Calculated properties

Compound  Space group  Method  Electron effective mass [electron masses]
Rb2CoTe2  Ibam  r2SCAN+rVV10  9.30
Ca2Sn3O8  P6_3mc  DFT (r2SCAN)  0.37
ZnO2  Pa-3  DFT (r2SCAN)  1.90
C14H14N4S4  C2/c  r2SCAN+rVV10  3.40